Simulation summary

Mo2Re3O2N8H5 (Cm)
functional: the RPA on parting layers (on PBEsol's orbitals, with r2SCAN+rVV10's spacing and relaxation)
exfoliation energy by the RPA: 100.9 meV/Å²

Hf2NbWC4 (Pmmn)
functional: DFT (r2SCAN)
shear modulus: 188 GPa
Young's modulus: 466 GPa

La2ON (I41/amd)
functional: r2SCAN+rVV10
density: 7.25 g/cm³
energy above competing phases: 12 meV/atom
cohesive energy: 6.46 eV/atom
states at Fermi level: 0.29 per eV per atom

Be3Se2S (Cmc21)
functional: r2SCAN+rVV10
shear modulus: 60 GPa
Young's modulus: 147 GPa

BaCa(O2)2 (P-1), NSP calculation
functional: PBE0
theoretical band gap: 5.72 eV

Mg17Zn5Ga2Se24 (Pm)
functional: DFT (r2SCAN)
density: 3.76 g/cm³
energy above competing phases: 59 meV/atom
cohesive energy: 3.36 eV/atom

TlFe(CO3)(SeO3) (R3), (0001) facet
functional: r2SCAN+U+rVV10
remark: may be polar
surface energy: 0.33 J/m2

CaCrTeO6 (P-31c)
functional: DFT (r2SCAN)
volume: 12.5 Å³/atom

Ta2NbO4(PO4)2F (P21/c)
functional: r2SCAN+rVV10
volume: 14.3 Å³/atom

Ni6Zn3Al2Ge3 (Ia-3)
functional: DFT (r2SCAN)
magnetic moment: 0.00 μB/atom

Ni2TiRe2TeO14 (P-31c)
functional: r2SCAN+U+rVV10
shear modulus: 37 GPa
Young's modulus: 92 GPa

Ti2SnO6 (Pbcn)
functional: hybrid DFT (HSE06)
volume: 10.7 Å³/atom

PbBe4HfO7 (P63mc)
functional: DFT (r2SCAN)
magnetic moment: 0.00 μB/atom

Cs2AgVS4 (Fddd), phosphorus-for-sulfur substitution (P_S)
functional: the study of a defect (r2SCAN, against HSE06's band edges, with one trapped carrier's self-interaction removed)
defect's formation energy in mid-gap, under the growth that favours it: 1.68 eV

Ni3CuC (Pm-3m)
functional: DFT (r2SCAN)
density: 8.18 g/cm³
energy above competing phases: 125 meV/atom
cohesive energy: 4.96 eV/atom
states at Fermi level: 0.55 per eV per atom

BaCa6O(PO4)4 (R-3m), (01-12) surface
functional: DFT (r2SCAN)
surface energy: 0.92 J/m2

NaCuHgHfO4 (P2/c)
functional: hybrid DFT (HSE06)
formation energy: -1.86 eV/atom

orthorhombic indium(II) sulfide
functional: DFT (PBEsol)
density: 5.28 g/cm³
energy above competing phases: -24 meV/atom
lab value: density 5.18 g/cm³

LiMg2AlTeSe3 (R-3m)
functional: r2SCAN+rVV10, for its lowest face
surface energy: 0.15 J/m²

Cu3P (P63/mmc), (11-20) surface
functional: r2SCAN+rVV10
surface energy: 1.01 J/m2

HfZrC2 (Fd-3m)
functional: DFT (r2SCAN)
shear modulus: 183 GPa
Young's modulus: 437 GPa

Zn8SeS7 (Pmn21), phosphorus-for-sulfur substitution (PS)
functional: the study of a defect (r2SCAN+rVV10, against HSE06's band edges, with one trapped carrier's self-interaction removed)
defect's formation energy in mid-gap, under the growth that favours it: 0.22 eV

K2SnSe2S (C2/m)
functional: hybrid DFT (HSE06)
theoretical least direct gap: 2.88 eV
theoretical band gap with spin-orbit coupling: 2.82 eV

Bi2Sc4N3 (P-3m1)
functional: DFT (r2SCAN)
density: 6.85 g/cm³
energy above competing phases: 72 meV/atom
cohesive energy: 5.46 eV/atom
states at Fermi level: 0.17 per eV per atom